Calculated properties

Crystal & Case & Functional & Remark & Result \\
\hline
isolated system of one neutral bromine atom and one neutral hafnium atom & collision: head-on, energy: CM frame, electronic state: lowest found & scalar-relativistic LDA & not checked against measurements & classical turning point at 300 eV 0.910 Å; classical turning point at 1000 eV 0.674 Å; classical turning point at 3000 eV 0.4982 Å \\
isolated system of one neutral nickel atom and one neutral tin atom & collision: head-on, energy: CM frame, electronic state: lowest found & scalar-relativistic LDA & not checked against measurements & classical turning point at 1 eV 1.712 Å; classical turning point at 3 eV 1.654 Å; classical turning point at 10 eV 1.520 Å; classical turning point at 30 eV 1.333 Å; classical turning point at 100 eV 1.089 Å; classical turning point at 300 eV 0.855 Å \\
isolated neutral Na–Na atom pair & collision: head-on, energy: CM frame, electronic state: lowest found & scalar-relativistic LDA & not checked against measurements & classical turning point at 1000 eV 0.3267 Å; classical turning point at 3000 eV 0.1951 Å \\
isolated system of one neutral fluorine atom and one neutral argon atom & collision: head-on, energy: CM frame, electronic state: lowest found & scalar-relativistic CCSD(T) & not checked against measurements & classical turning point at 1000 eV 0.3593 Å; classical turning point at 3000 eV 0.2203 Å \\